First-principles data

Within DFT (r2SCAN), Ir₃Nb₄Pt in P2/m, No. 10 (at p = 5 GPa) is found to have a density of states within about 0.2 eV of the Fermi level of 0.751 states/eV per atom.

Within DFT (PBEsol), ordered Ti₀.₈Zr₀.₂Fe in P4/mmm, No. 123 is found to have a density of states within about 0.2 eV of the Fermi level of 0.424 states/eV per atom, a shear modulus (Hill average) of 87.89 GPa, a Young's modulus (Hill average) of 230.1 GPa, an elastic constant C11 of 379.4 GPa, an elastic constant C12 of 100.7 GPa and an elastic constant C13 of 118.4 GPa.

Within DFT (r2SCAN), Al₄Ni in I4/m, No. 87 (-1.2% equibiaxial strain in (001)) is found to have a density of states within about 0.2 eV of the Fermi level of 0.396 states/eV per atom, an energy relative to the unstrained cell of 2.712 meV/atom and a mean in-plane stress, positive in tension of -2.710 GPa.

Within DFT (LDA), GeIr₂Mn in Fm3̄m, No. 225 is found to have a density of states within about 0.2 eV of the Fermi level of 0.701 states/eV per atom, a mean Fermi velocity of 3.000 10⁵ m/s, a spin polarisation near the Fermi level of -1.05 % and a largest spin moment on one atom of 3.551 μB.

LuMoN2 in R-3m was studied in DFT (r2SCAN), where its density of states within about 0.2 eV of the Fermi level equals 0.384 states/eV per atom and its mean Fermi velocity equals 4.551 10⁵ m/s.

FeHf₃Sb₂Zr₃ in P6̄2m, No. 189 was studied in DFT (LDA), where its density of states within about 0.2 eV of the Fermi level equals 1.038 states/eV per atom.

Within DFT (LDA), Al₃Ru in P6₃/mmc, No. 194 is found to have a density of states within about 0.2 eV of the Fermi level of 0.260 states/eV per atom.

Within WC, AlLa₂Li₃Sn₄ in P4̄m2, No. 115 is found to have a density of states within about 0.2 eV of the Fermi level of 0.143 states/eV per atom.

Within rSCAN, EuGe₃Pt in I4mm, No. 107 (constrained to the EuCoGe₃ lattice) (remark: doubtful: the average over energy may be far from the value at the Fermi level itself, and can even change the other way) is found to have a density of states within about 0.2 eV of the Fermi level of 0.476 states/eV per atom and a spin polarisation near the Fermi level of 41.89 %.

Within MN12-SX, AuCu₅Pt₄ in P4/mmm, No. 123 is found to have a density of states within about 0.2 eV of the Fermi level of 0.324 states/eV per atom.

Within DFT (LDA), CoMoNiSi₆ in Imm2, No. 44 is found to have a density of states within about 0.2 eV of the Fermi level of 0.296 states/eV per atom.

CHf₂Pt₆ in Fm3̄m, No. 225 (constrained to the Hf₂Rh₆C lattice) was studied in PBEsol+SOC, where its density of states within about 0.2 eV of the Fermi level equals 0.706 states/eV per atom.

Within DFT (r2SCAN), CoCu₅NiRu₃ in P4mm, No. 99 (at p = 8 GPa) is found to have a density of states within about 0.2 eV of the Fermi level of 0.764 states/eV per atom, a spin polarisation near the Fermi level of 4.23 % and a largest spin moment on one atom of 1.987 μB.

Within DFT (r2SCAN), La₂Pd₂Tl in P4/mbm, No. 127 (at p = 4.5 GPa) (remark: doubtful) is found to have a density of states within about 0.2 eV of the Fermi level of 0.494 states/eV per atom.

Within DFT (PBEsol), NaCl-type mercury telluride is found to have a density of states within about 0.2 eV of the Fermi level of 0.563 states/eV per atom and a mean Fermi velocity of 8.803 10⁵ m/s.

Ni₄Ti₃ in I4/mmm, No. 139 was studied in DFT (PBEsol), where its density of states within about 0.2 eV of the Fermi level equals 1.074 states/eV per atom, its shear modulus (Hill average) equals 34.02 GPa, its Young's modulus (Hill average) equals 95.56 GPa, its elastic constant C11 equals 176.3 GPa, its elastic constant C12 equals 174.1 GPa and its elastic constant C13 equals 132.6 GPa.

Co₄Rh₅Zn in P4/mmm, No. 123 was studied in DFT (PBEsol), where its density of states within about 0.2 eV of the Fermi level equals 1.517 states/eV per atom, its spin polarisation near the Fermi level equals -0.97 % and its largest spin moment on one atom equals 1.534 μB.

InPd₂Pt₆ in Imm2, No. 44 (+2.25% equibiaxial strain in (100)) was studied in DFT (PBEsol), where its density of states within about 0.2 eV of the Fermi level equals 1.013 states/eV per atom, its energy relative to the unstrained cell equals 8.573 meV/atom and its mean in-plane stress, positive in tension equals 3.726 GPa.

Within DFT (r2SCAN), AsSSc₃Se in Imm2, No. 44 (-1.5% equibiaxial strain in (001)) is found to have a density of states within about 0.2 eV of the Fermi level of 0.436 states/eV per atom, an energy relative to the unstrained cell of 5.281 meV/atom and a mean in-plane stress, positive in tension of -2.988 GPa.

Rh₇Sn in Fm3̄m, No. 225 was studied in DFT (PBEsol), where its density of states within about 0.2 eV of the Fermi level equals 1.032 states/eV per atom.

Within rev-vdW-DF2, SSeV in Cm, No. 8 (constrained to the MoSSe lattice) is found to have a density of states within about 0.2 eV of the Fermi level of 0.507 states/eV per atom, a spin polarisation near the Fermi level of -26.89 % and a largest spin moment on one atom of 0.813 μB.

Within DFT (r2SCAN), Y2TeS in R-3m is found to have a density of states within about 0.2 eV of the Fermi level of 0.331 states/eV per atom and a mean Fermi velocity of 3.775 10⁵ m/s.

Within hybrid DFT (HSE06), CuGePd₂ in Fm3̄m, No. 225 is found to have a density of states within about 0.2 eV of the Fermi level of 0.318 states/eV per atom and a mean Fermi velocity of 10.39 10⁵ m/s.

GaRu₂Sc₃ in P4/mmm, No. 123 was studied in TM, where its density of states within about 0.2 eV of the Fermi level equals 0.502 states/eV per atom.

Au₂Mo in Immm, No. 71 (constrained to the MoPd₂ lattice) was studied in DFT (PBEsol), where its density of states within about 0.2 eV of the Fermi level equals 1.040 states/eV per atom and its mean Fermi velocity equals 3.354 10⁵ m/s.

PtTi₇ in Fm3̄m, No. 225 was studied in rMS-RPBEl (remark: doubtful: the average over energy may be far from the value at the Fermi level itself, and can even change the other way), where its density of states within about 0.2 eV of the Fermi level equals 1.617 states/eV per atom.

In₃Pt₂ in P3̄m1, No. 164 was studied in SCAN, where its density of states within about 0.2 eV of the Fermi level equals 0.208 states/eV per atom.

Within hybrid DFT (HSE06), Ge₃PdSr in I4mm, No. 107 is found to have a density of states within about 0.2 eV of the Fermi level of 0.322 states/eV per atom, a shear modulus (Hill average) of 27.67 GPa, a Young's modulus (Hill average) of 74.28 GPa, an elastic constant C11 of 97.79 GPa, an elastic constant C12 of 65.89 GPa and an elastic constant C13 of 66.16 GPa.

Within optB88-vdW, MoReS₆Ti in Cm, No. 8 is found to have a density of states within about 0.2 eV of the Fermi level of 0.184 states/eV per atom.

lithium thioantimonate in I4/mmm, No. 139 was studied in DFT (r2SCAN), where its density of states within about 0.2 eV of the Fermi level equals 0.471 states/eV per atom.

Within SCAN, HfZr2TiN2 in Amm2 is found to have a density of states within about 0.2 eV of the Fermi level of 0.466 states/eV per atom.

FeHfTa₄ in C2/m, No. 12 was studied in hybrid DFT (HSE06), where its density of states within about 0.2 eV of the Fermi level equals 0.819 states/eV per atom, its spin polarisation near the Fermi level equals -2.52 % and its largest spin moment on one atom equals 2.847 μB.